DFT results

hybrid DFT (HSE06) run on Ag2HgGeSe4 in I-42m, on the lattice of K2HgGeSe4 finished: calculated energy gap = 0.55 eV
PET-OMat-S+D3(BJ) (machine-learned potential) run on orthorhombic AuSi₂P₃ in Imm2, orthorhombic finished: E_form = -0.14 eV per atom
vdW-DF-C09 run on rhombohedral ZnIn₄P₄S in R3m, rhombohedral finished: electron effective mass m* = 0.06 m₀
DFT (LDA) run on L12 PtCu₃ finished: atomic volume = 11.9 Å^3/atom
DFT (r2SCAN) run on ScInAl2N4 in P2/m, at 4 GPa (remark: without LO-TO splitting) finished: maximum zone-center phonon frequency (no LO-TO splitting) = 695 cm^-1
mBEEF run on tetragonal Ba₂CoAgC in P4/mmm, tetragonal, at a pressure of 6 GPa finished: atomic volume = 22.8 Å^3/atom
hybrid DFT (HSE06) run on Ga2Al3 in R-3m finished: DOS within ~0.2 eV of EF = 0.354 states/eV per atom
revTPSS run on rhombohedral Ca₂HgO₃ in R-3m, rhombohedral (remark: doubtful: it includes the strain energy of another functional's geometry) finished: E_form = -2.15 eV per atom
DFT (LDA) run on tetragonal MgCd₂ZnTe₄ in P-42m, tetragonal (remark: doubtful: it includes the strain energy of another functional's geometry) finished: E_form = -0.46 eV per atom
DFT (r2SCAN) run on monoclinic Sr₂ZnI₆ in C2/m, monoclinic finished: electron effective mass m* = 0.61 m₀
PET-OMat-S+D3(BJ) (machine-learned potential) run on MgZn4S3Te2 in Imm2 finished: atomic volume = 23.4 Å^3/atom
DFT (r2SCAN) run on tetragonal Ga₂AlAs₃ in I-4m2, tetragonal, biaxially strained by +2% in the (001) plane finished: (001) out-of-plane strain = -1.811 %